crystal	case	method	remark	result
α-quartz SiO2(10-10) with 7.6 vicinal silanols per nm²	ordered monolayer of the silanetriol C6H8O3Si (O-H* + R-Si(OH)3 → O-Si(OH)2R* + H2O, R = phenyl), 3.82 × 10¹⁴ molecules/cm², 2 per cell	rev-vdW-DF2	the silanes aren't cross-linked	avg. no. of bonds to substrate 1 per molecule; mean molecule–substrate silicon–oxygen bond distance 1.68 Å
bare Co(0001) surface	ordered monolayer of the carboxylic acid C7HF5O2 (R-COOH → RCOO* + ½ H2, R = pentafluorophenyl), 2.72 × 10¹⁴ molecules/cm², 1 per cell	rev-vdW-DF2	-	avg. no. of bonds to substrate 2 per molecule; mean molecule–substrate oxygen–cobalt bond distance 1.96 Å
bare Ir(111) surface	ordered monolayer of the thiol C2H6S (R-SH → RS* + ½ H2, R = ethyl), 3.93 × 10¹⁴ molecules/cm², 1 per cell	rev-vdW-DF2	-	avg. no. of bonds to substrate 3 per molecule; mean molecule–substrate sulfur–iridium bond distance 2.56 Å
bare tetragonal SrTiO3(001), SrO-ended	ordered monolayer of the amine C6H7N (R-NH2 → RNH2*, R = phenyl), 2.2 × 10¹⁴ molecules/cm², 2 per cell	rev-vdW-DF2	protons moved, so the layer isn't quite the equation's product	avg. no. of bonds to substrate 2.5 per molecule; mean molecule–substrate nitrogen–strontium bond distance 2.76 Å; mean molecule–substrate carbon–strontium bond distance 3.17 Å
clean RuO2(110) surface	ordered monolayer of the sulfonic acid C6H6O3S (R-SO3H → RSO3* + H*, R = phenyl, H* on a surface anion), 3.4 × 10¹⁴ molecules/cm², 2 per cell	rev-vdW-DF2	r2SCAN+rVV10's magnetism here may be an artefact; without spin, though the layer may be magnetic	avg. no. of bonds to substrate 1.5 per molecule; mean molecule–substrate oxygen–ruthenium bond distance 2.08 Å
hexagonal 4H-SiC(0001) with one OH per top-layer Si	ordered monolayer of the silanetriol C7H10O3Si (O-H* + R-Si(OH)3 → O-Si(OH)2R* + H2O, R = benzyl), 4.88 × 10¹⁴ molecules/cm², 2 per cell	rev-vdW-DF2	on the hexagonally stacked one of this polytype's two terraces; the silanes aren't cross-linked	avg. no. of bonds to substrate 1 per molecule; mean molecule–substrate silicon–oxygen bond distance 1.67 Å
uncoated wurtzite-phase ZnO (10-10)	ordered monolayer of the thiol C7H8S (R-SH → RS* + H*, R = benzyl, H* on a surface anion), 2.98 × 10¹⁴ molecules/cm², 1 per cell	rev-vdW-DF2	-	avg. no. of bonds to substrate 2 per molecule; mean molecule–substrate sulfur–zinc bond distance 2.40 Å
clean ZrN(100) surface	ordered monolayer of the carboxylic acid C7H6O2 (R-COOH → RCOO* + ½ H2, R = phenyl), 3.82 × 10¹⁴ molecules/cm², 2 per cell	rev-vdW-DF2	-	avg. no. of bonds to substrate 2 per molecule; mean molecule–substrate oxygen–zirconium bond distance 2.20 Å
clean NiAl(110) surface	ordered monolayer of the phosphonic acid C6H7O3P (R-PO(OH)2 → RPO3* + H2, R = phenyl), 4.33 × 10¹⁴ molecules/cm², 2 per cell	rev-vdW-DF2	-	avg. no. of bonds to substrate 4 per molecule; mean molecule–substrate oxygen–aluminum bond distance 1.91 Å; mean molecule–substrate oxygen–nickel bond distance 2.12 Å
bare Al(111) surface	ordered monolayer of C6H6O (R-OH → RO* + ½ H2, R = phenyl), 4.15 × 10¹⁴ molecules/cm², 2 per cell	rev-vdW-DF2	-	avg. no. of bonds to substrate 1.5 per molecule; mean molecule–substrate oxygen–aluminum bond distance 1.88 Å
bare W(110) surface	ordered monolayer of the carboxylic acid C12H24O3 (R-COOH → RCOO* + ½ H2, R = 11-hydroxyundecyl), 4.04 × 10¹⁴ molecules/cm², 2 per cell	rev-vdW-DF2	a carboxylate has bent over, and binds through its carbon too	avg. no. of bonds to substrate 4 per molecule; mean molecule–substrate carbon–tungsten bond distance 2.49 Å
bare Ta(110)	ordered monolayer of the phosphonic acid C6H7O3P (R-PO(OH)2 → RPO3H* + ½ H2, R = phenyl), 3.72 molecules per nm², 2 per cell	rev-vdW-DF2	a ring has leant over, and binds through its carbons	avg. no. of bonds to substrate 7 per molecule; mean molecule–substrate carbon–tantalum bond distance 2.42 Å